Simulation summary

Task: estimate the r2SCAN meta-GGA result for hexagonal potassium ditelluride (K2Te2) (P63/mmc, hexagonal).
Answer: magnetization M 0.00 μ_B/atom

Q: What does HSE06 hybrid DFT give for monoclinic ordered Na1.5Li0.5ThS3 (C2/m, monoclinic)?
A: The magnetization M is 0.00 μ_B/atom.

Task: estimate the HSE06 hybrid DFT result for monoclinic AgScW2O8 (C2/m, monoclinic).
Answer: magnetization M 0.00 μ_B/atom

Task: estimate the r2SCAN+U result for monoclinic Pb2Cu(PO4)2 (C2/m, monoclinic).
Answer: magnetization M 0.00 μ_B/atom

Q: What does HSE06 hybrid DFT give for matlockite-type barium fluorochloride?
A: The magnetization M is 0.00 μ_B/atom.

Q: What does r2SCAN+rVV10 give for monoclinic Ca3NiSn3 (C2/m, monoclinic)?
A: The magnetization M is 0.00 μ_B/atom.

Task: estimate the r2SCAN+U result for low-temperature tetragonal La2CoO4.
Answer: magnetization M 0.00 μ_B/atom

Q: What does HSE06 hybrid DFT give for monoclinic YCu2ScTe4 (P2/m, monoclinic)?
A: The magnetization M is 0.00 μ_B/atom.

Task: estimate the HSE06 hybrid DFT result for triclinic CaZrGeO5 (P-1, triclinic).
Answer: magnetization M 0.00 μ_B/atom

Task: estimate the r2SCAN+U result for Ni3V2O8 (Cmce) (remark: the magnetic order is undecided).
Answer: magnetization M 0.15 μ_B/atom

Q: What does HSE06 hybrid DFT give for monoclinic KCu3Te3 (P21/m, monoclinic)?
A: The magnetization M is 0.00 μ_B/atom.

Q: What does r2SCAN meta-GGA give for rhombohedral ScTiNi2Sn2 (R3m, rhombohedral)?
A: The magnetization M is 0.00 μ_B/atom.

Q: What does HSEsol give for tetragonal Cu4HfTe4 (I-42m, tetragonal)?
A: The magnetization M is 0.00 μ_B/atom.

Task: estimate the r2SCAN meta-GGA result for rhombohedral Ca2Rh3P (R-3m, rhombohedral).
Answer: magnetization M 0.00 μ_B/atom

Q: What does r2SCAN meta-GGA give for hexagonal AgScO2 (P63/mmc, hexagonal)?
A: The magnetization M is 0.00 μ_B/atom.

Task: estimate the HSE06 hybrid DFT result for Al2Ge2O7 (C2/c).
Answer: magnetization M 0.00 μ_B/atom

Task: estimate the r2SCAN meta-GGA result for tetragonal Ti2TaGe2 (P4/mbm, tetragonal).
Answer: magnetization M 0.00 μ_B/atom

Q: What does r2SCAN meta-GGA give for MoZn7 (Fm-3m)?
A: The magnetization M is 0.00 μ_B/atom.

Task: estimate the r2SCAN+U result for GdCuO2 (R-3m).
Answer: magnetization M 0.00 μ_B/atom

Task: estimate the r2SCAN meta-GGA result for monoclinic Dy3Sc2S7 (C2/m, monoclinic) (remark: 4f moments left out).
Answer: magnetization M 0.00 μ_B/atom

Q: What does r2SCAN+rVV10 give for CsCl-type NdMg (remark: 4f moments left out)?
A: The magnetization M is 0.00 μ_B/atom.

Q: What does rev-vdW-DF2 give for SrO3 (Aea2)?
A: The magnetization M is 0.00 μ_B/atom.

Task: estimate the vdW-DF-cx result for trigonal ordered MoTe0.5S1.5 (P3m1, trigonal).
Answer: magnetization M 0.00 μ_B/atom

Task: estimate the r2SCAN meta-GGA result for LiRhBi2 (P-3m1).
Answer: magnetization M 0.00 μ_B/atom